DFT results

Br6LuRbZn [#149]; PET-OMAD-S (machine-learned potential); elastic stiffness constant C44 5.54 GPa; Poisson's ratio (Voigt–Reuss–Hill average) 0.347; isotropic aggregate VP 2.269 km/s; aggregate shear-wave velocity VS 1.098 km/s; Debye characteristic temperature from elastic data 113.0 K
CdS3Te2Zn4 [#160]; Stillinger-Weber (force field); elastic stiffness constant C44 27.90 GPa; Poisson's ratio (Voigt–Reuss–Hill average) 0.325; isotropic aggregate VP 5.278 km/s; aggregate shear-wave velocity VS 2.689 km/s; Debye characteristic temperature from elastic data 310.0 K
Al3Ga3Ni4Ta2 [#139]; MACE-MPA-0 (machine-learned potential); elastic stiffness constant C44 103.9 GPa; Poisson's ratio (Voigt–Reuss–Hill average) 0.335; isotropic aggregate VP 5.309 km/s; aggregate shear-wave velocity VS 2.645 km/s; Debye characteristic temperature from elastic data 370.5 K
Ta4Ti2C3 [P31m]; SevenNet-l3i5 (machine-learned potential) (remark: doubtful: the cell is unstable against strain in DFT); elastic stiffness constant C44 71.15 GPa; Poisson's ratio (Voigt–Reuss–Hill average) 0.317; isotropic aggregate VP 5.290 km/s; aggregate shear-wave velocity VS 2.738 km/s; Debye characteristic temperature from elastic data 380.4 K